At the PBEsol on rescaled r2SCAN geometries level, a suspended (0001)-oriented film, 0.87 nm in thickness, of hexagonal tantalum disilicide (TaSi2) (P6222) (at 300 K, for charge transport in the [10-10] direction in a slab of 4 atomic planes) (remark: not checked against measurements) shows a conductance per unit width in the ballistic limit of 6.20 G₀/nm, a ballistic Landauer conductance per cross-sectional area G/A of 0.551 ×10¹⁵ S/m², a ratio of ballistic conductance per cross-sectional area to that of the bulk of 1.53 and a relative conductivity σ/σ_bulk (constant-τ approximation, same τ for both) of 1.25.
According to HSE06-D3(BJ) on r2SCAN+rVV10 geometries, an antiparallel bilayer of GaSe-type AlSe on HfSe2 midway between AbC AccA and AbC BaaB stacking (site order bottom to top, uppercase = anion, coherently strained layers) (remark: not checked against measurements) has a potential step ΔV (upper minus lower vacuum) of 33.4 mV.
At the BEEF-vdW on rescaled rev-vdW-DF2 geometries level, a single tantalum atom in place of Si in the top plane of the Mo/Si-terminated tetragonal MoSi2 (110) surface (remark: the same calculation in rev-vdW-DF2 missed its lab check on pure metals) shows an E_f(Ta_Si) with respect to solid Ta and Si of 0.49 eV and a segregation energy E_seg with respect to the same type of site at a depth of 4.5 Å (negative if this site is favoured) of -1.71 eV.
According to PBEsol ΔSCF on r2SCAN geometries, an O atom (bonded to 3 Hf at 2.03 to 2.27 Å and 1 La at 2.28 Å; bonded to the added La; 3.4 Å into the amorphous HfO2 from the electrode's outer plane) at La on Hf's site (2.7 Å into the amorphous HfO2 from the electrode's outer plane) in a stack of Ti3AlC(001)/a-HfO2/Ti3AlC(001) stack (remark: atoms' shifts narrowly missed their lab check; one small model of the interface; the stack's own moments are left out) has a ΔEB(O 1s) relative to the same atom in the defect-free system of -0.22 eV, an O 1s initial-state shift referenced to the same atom without the defect of -0.34 eV and a final-state (screening) contribution to the O 1s binding energy shift relative to the same atom in the defect-free structure of 0.12 eV.
At the HSE06 (relaxed in HSE06) level, the F_O defect in amorphous InGaZnO4 with a low mass density of 4.75 g cm⁻³ (first shell of the O site before the defect is introduced: Zn at 2.06 Å, In at 2.07 and 2.09 Å) (remark: a learned potential made the glass; not checked against measurements; one site in one model) shows a Fermi level, counted upwards from the conduction band minimum, at which the ion takes two electrons and parts into a neutral O vacancy and a distant ion (charge +1) of -0.38 eV.
According to r²SCAN, an O vacancy next to W on the Hf site in monoclinic hafnium oxide (O sublattice position coordinated by 4 Hf atoms, mean separation 2.20 Å, total spin magnetization 2 μB (charge state +2), 1 μB (charge state +1), metastable state of the +2 defect) (remark: such values missed their lab check) has a Franck–Condon energy EFC in final charge state +2, from the ground-state geometry of initial charge state +1 of 0.98 eV, a Huang–Rhys factor in charge state +2, starting from the geometry of charge state +1 of 36, an effective vibrational quantum ħΩ at charge +2 along the generalized coordinate Q between charge states +2 and +1 of 22 meV, a Franck–Condon energy EFC in final charge state +1, from the ground-state geometry of initial charge state +2 of 1.02 eV, a Huang–Rhys factor in charge state +1, starting from the geometry of charge state +2 of 34 and an effective vibrational quantum ħΩ at charge +1 along the generalized coordinate Q between charge states +2 and +1 of 24 meV.
At the ωB97X-D3(BJ) level, gaseous GeCl3(hfac) (name: trichloro(hexafluoroacetylacetonato)germane) shows a min ∠Cl-Ge-O of 75 °, a widest Cl–Ge–O angle of 172 ° and a ∠O–Ge–O of 69 °.
According to HSE06-D3(BJ)//r2SCAN+rVV10, the etch step (*Ge)SiH2Cl + H2O(g) → *GeH + SiH2Cl(OH)(g) (H2O breaking the last Si-Ge back bond) on Ge(111) surface with each topmost Ge atom bonded to one H atom (cell area 1.25 nm²) (remark: its k-points omit Γ, so the gap may be too wide) has a position of the slab's lowest empty electronic level after the step and loss of any gaseous product (vacuum level set to zero) of -3.05 eV.
According to r2SCAN+rVV10 with HSE06 band edges, Bi on Ge's site in alpha-GeSe (Pnma) (in the growth that favours it most, with chemical potentials relative to the elements of -0.42 eV for Bi and 0 eV for Ge) (remark: the defect may not keep this charge in a larger cell; not checked against measurements) has an E_f(q = -2, EF = E_VBM) of 3.92 eV.
According to rev-vdW-DF2, an ordered monolayer of the carboxylic acid C11H5F17O2 (R-COOH → RCOO* + ½ H2, R = 1H,1H,2H,2H-perfluorodecyl) on adsorbate-free Pd(111) surface (surface density 2.54 molecules per nm², 1 in each cell) (remark: this kind of calculation missed its lab check; r2SCAN+rVV10's magnetism here may be an artefact; such tilts were far too large; without spin, though the layer may be magnetic) has a tail-group tilt (from surface normal) of 50 °.
At the rev-vdW-DF2 level, Mo((CH3)3CN)2Cl2 adsorbed on Mo(110) precovered with 9.1 NH per nm² (supercell area of 1.75 nm²) (remark: this method missed its lab check on clean surfaces; the layer rearranges into a higher form than its reference, and a lower one may exist; an adsorbed state may be short-lived; it may split as it lands; the layer has a lower arrangement that the search missed) shows an adsorption energy penalty vs. the clean surface (positive = weaker binding) of 2.16 eV.
At the PBEsol on HSE06 geometries level, Pt on the Hf site in HZO (HfZrO4) (Pc) (polar orthorhombic phase, Hf and Zr in alternate (001) planes, charge -1, spin 1/2, about C1 symmetry, nucleus: O with 1 Hf at 2.03 Å and 2 Zr at 2.03 to 2.13 Å, 2.81 Å from the atom with the most spin) shows an isotropic hyperfine parameter a for ¹⁷O of -14.9 MHz, an axial component of the ¹⁷O hyperfine tensor, (A∥ − A_iso)/2 of -3.02 MHz, a CQ(¹⁷O) of 0.88 MHz and a site spin magnetisation (Voronoi-cell integration) of 0.026 electrons.